Simulation summary

Formula, Space group, System, Theory, Remark, Result
the gas-phase reaction Cu(dmap)2 + HF → CuF(dmap) + Hdmap, -, dmap: 1-dimethylamino-2-propoxo, PBE0-D3(BJ), not checked against measurements; the saddle lies below the separated products; the reactants first form a complex; the barrier from the reactants' complex may be much higher, "single-step enthalpy barrier at 298 K from separated reactants -56.8 kJ/mol; activation entropy at 298 K and 1 bar for a single step, relative to separated reactants -151 J/(mol K)"
anatase TiO2 with 2 Sb for Ti and 2 N for O in 8 formula units, -, "lowest arrangement found, stress-free, space group Pm, the ideal anatase cell's axes a ≤ b, single domain at 0 K and fixed strain", GGA-PBEsol, "the same calculation in r2SCAN+rVV10 missed its lab check; functionals disagree on whether it's polar; the cell is polar, so this may be a frozen ferroelectric's response", "dielectric constant along b between fields of ±1 MV/cm 81.9; induced polarization ΔPb at 1 MV/cm (E ∥ b, polarity with the weaker response) 6.38 μC/cm2; volumetric capacitive energy density at 1 MV cm⁻¹ along b, for the field sign giving the smaller induced polarization 2.34 J/cm³; induced polarization ΔP at E = 1 MV/cm in the more polarizable sense of b 7.95 μC/cm2; Wst (1 MV/cm, E ∥ b, softer sense) 2.45 J/cm³"
gas-phase dissociative electron attachment e⁻ + TiCl(NMe2) → Ti(NMe2)⁻ + Cl, -, -, CCSD(T)//ωB97X-D3(BJ), not checked against measurements, thermodynamic energy threshold E_thr at 0 K 4.37 eV
monolayer HfSe2 on a polar monolayer of α-In2Se3-type Ga2Se3, -, "1×1 on 1×1 cells, the polar layer strained to fit, the polar layer's dipole towards HfSe2, which lies on its fourfold side", r²SCAN+rVV10, "not checked against measurements; rough, as the gap is nearly or fully closed", binding energy per area between adjacent layers 16.80 meV/Å²; interlayer distance between facing atomic planes 3.180 Å; electron transfer to HfSe2 from the polar layer 1.13 ×10¹² cm⁻²
reaction Hf(N(CH3)2)(NH2)* → Hf(HN(CH3)2)(NH)* on Hf/N-terminated HfN(100), -, -, optB88-vdW//rev-vdW-DF2, the same calculation in rev-vdW-DF2 missed its lab check; the program warned about an electronic state, activation energy (Ea) relative to the adsorbed reactant state 2.14 eV
single Rh adatom on Cu_1ML/Rh(111) (pseudomorphic), -, -, transition-state theory on RPBE with PBEsol's prefactor, not checked against measurements; the added element's arrangement is assumed, "rate constant k_hop(25 °C) per path, easiest direction 8.9e+10 s⁻¹"
CH3CH2CH2(a) → CH3CH2CH(a) + H(a) on the Ir(211) facet, -, -, r²SCAN+rVV10//rev-vdW-DF2, not checked against measurements, ΔE_rxn (species adsorbed separately) -0.54 eV
"Al0.75Sc0.25N, layered hexagonal, buckling suppressed by constraint, La dopant on 8.33% of cation sites", -, "in-plane lattice fixed to that of wurtzite (0001) at +3% biaxial strain, one Al32Sc12La4N48 special quasirandom structure", r²SCAN+rVV10, -, Bader charge of Al (average) 2.50 e; Bader charge of La (average) 1.75 e; Bader charge of Sc (average) 1.87 e; Bader charge of N (average) -2.28 e
tmeda adsorbed on Ni(111), -, tmeda: tetramethylethylenediamine, r²SCAN+rVV10//rev-vdW-DF2, the same calculation in rev-vdW-DF2 missed its lab check on binding energies, "ΔG_ads (harmonic approximation, 200 °C, 10 Pa) -0.40 eV; ΔG_ads (harmonic approximation, 300 °C, 10 Pa) -0.10 eV; ΔG_ads (harmonic approximation, 400 °C, 10 Pa) 0.20 eV"
monoclinic HfO2(010) between Mo(110) electrodes, -, Hf atom (bonded to 5 O at 2.05 to 2.30 Å and 2 Mo at 3.13 to 3.42 Å; 2.8 Å into the monoclinic HfO2(010) from the electrode's outer plane) in a stack, r2SCAN meta-GGA, one small model of the interface, "topological (Bader) charge of Hf in the ground state 2.30 e; on-site electron population difference, core-hole state minus ground state, in bands within ~1 eV of EF 0.50"
interstitial H near the interface of amorphous HfO2 on amorphous InGaZnO4, -, "1.9 Å into the amorphous InGaZnO4 from interface 1, bonded to 1 O at charge +1, bonded to 1 O at charge -1", HSE06 hybrid DFT, "one site in one model; one charge is only metastable; the glass itself may hold the carrier; the H stays a proton, with its electrons on the stack's own atoms; its depth differs with its charge; this method missed its lab check", thermodynamic transition level ε(+1/-1) relative to the valence band maximum of amorphous InGaZnO4 3.37 eV; E_CBM(a-InGaZnO4) − ε(+1/-1) -0.75 eV; thermodynamic transition level ε(+1/-1) relative to the valence band maximum of amorphous HfO2 3.12 eV; E_CBM(a-HfO2) − ε(+1/-1) 2.44 eV
rutile-structured TiO2 with 1 strontium substituted for titanium and 1 missing oxygen atom per 8 formula units, -, "minimum-energy configuration among those examined, no residual stress, sp. gr. Cm, rutile parent-cell axes (a ≤ b)", DFT-LDA, not checked against measurements; its symmetry isn't settled; undoped rutile TiO2 comes out much too soft; includes local shifts around the defects, average polar displacement of Ti along a 0.012 Å; average b-axis polar displacement of titanium atoms 0.012 Å; average polar displacement of Ti along c 0.011 Å
a-In-Ga-O (cation ratio In:Ga = 1:5), -, "In atom (bonded to 6 O at 2.06 to 2.54 Å), quenched structure 1, no defects", LAK on r²SCAN geometries, "such values missed their lab check, which had only other elements; a learned potential made the glass", ¹¹⁵In quadrupole coupling C_Q (eQV_zz/h) -252 MHz
Si2CN4, Aea2, "O on N's site, on the 8b site with 1 C neighbours at a mean 1.21 Å", r²SCAN with HSE06 band edges, a further charge may be stable; this method missed its lab check, maximum stable charge state 1 e; q_min (lowest stable charge state) -1 e
clean copper (111) surface, -, "reaction C4H9S* + H2O → BuSH + OH* at a full inhibitor layer of butanethiol (bound by BuSH → C4H9S* + ½ H2; 6.1 per nm²), cell footprint 1.48 nm²", rev-vdW-DF2//r²SCAN+rVV10, r2SCAN+rVV10 missed its lab check on layers' densities and losses; a higher saddle may lie on the way, ΔE‡ relative to the separated reactants 0.96 eV; largest barrier from a minimum on the path itself 0.75 eV
rhombohedral AgInSe2, R-3m, DFT-r2SCAN optimised crystal structure, r2SCAN meta-GGA, "it has a gap, or nearly one, in some functional, so may be no metal; the lattice has imaginary phonons at 295 K in one or more functionals", "ρ₀λ product along a (constant mean free path approximation) 130 ×10⁻¹⁶ Ω m²; ρλ along the c axis at constant λ 88.6 ×10⁻¹⁶ Ω m²; ρλ (constant λ, from direction-averaged σ) 113 ×10⁻¹⁶ Ω m²"